Computed values

Q: What does r2SCAN+rVV10 give for Na2Se4SiTl2 [C2/c]?
A: The pressure derivative of the average refractive index (dn/dP) is 75.48 10⁻³ per GPa, the largest stress-optical coefficient is 98.62 per TPa, the maximum acousto-optic figure of merit M2 for longitudinal waves is 238.04 10⁻¹⁵ s³/kg and the maximum Brillouin figure of merit n⁷p²/(ρv) is 2923 10⁻⁹ m² s/kg.

Task: estimate the r2SCAN+rVV10 result for wurtzite-derived Mg2N3Sb [Cmc21].
Answer: formation energy per atom -0.58 eV per atom

Q: What does HSE06 give for BaK2O7Ta2 [I4/mmm]?
A: The calculated band-gap energy is 3.58 eV.

Q: What does r2SCAN give for BSc3Sn [Pm-3m]?
A: The net magnetization is 0.00 μB per atom.

Task: estimate the r2SCAN+rVV10 result for O3Sb2Sr3Te3 [R3m].
Answer: density 5.38 g/cc and E_coh 4.32 eV per atom

Q: What does r2SCAN give for AuO2Y [R-3m]?
A: The conduction-band density of states effective mass is 1.13 m_0, the effective electron mass mn* in the direction of lowest mass is 0.35 m_0, the heaviest principal electron mass is 0.88 m_0, the CB to CB+1 separation ΔE at the CBM k-point is 1.87 eV, the hole density-of-states effective mass is 5.66 m_0 and the effective hole mass mh* along the direction of smallest mass is 0.74 m_0.

Task: estimate the derived from perturbation theory for the dielectric response (r2SCAN) result for Ta3O7F [P2/c].
Answer: largest principal refractive index 2.48 and max. principal BEC of Ta 9.75 e

Task: estimate the r2SCAN result for Al5CuLi [P4/mmm].
Answer: α_sol (flat surface) 27 %, quasi-static Q_LSPR (−ε1/ε2) at 250 nm 2.08, reflectivity at 250 nm 76 %, light transmittance τv of a layer of thickness 10 nm under daylight illumination 10 %, polarization-dependent reflectance difference (250 nm) 1 points and median-to-maximum ratio of the plasma frequencies along the three principal axes 1

Q: What does PBEsol give for CaOs2Si2 [I4/mmm]?
A: The resistivity of a square wire of width 8 nm at room temperature is 27.8 μΩ cm.

Q: What does r2SCAN+rVV10 give for C6ClKNa [R3m]?
A: The cell volume per atom is 14.5 Å³ per atom.

Experimentally, Bi2O3 (phase not stated) has a band gap of 2.8 eV (300 K, direct).
Task: estimate the r2SCAN result for Bi2O3 [C2/m].
Answer: calculated band-gap energy 2.23 eV

Q: What does rev-vdW-DF2 give for H4HfMg [P4/mmm]?
A: The net magnetization is 0.00 μB per atom.